Pt impurity at the bcc-Mo Σ13(510)[001] STGB, replacing Mo at the most compressed boundary site, coverage of one solute atom per 0.76 nm² by DFT-r2SCAN (remark: this method missed its lab check) => segregation energy from substitutional solution in bulk molybdenum (negative when the solute is bound) -0.45 eV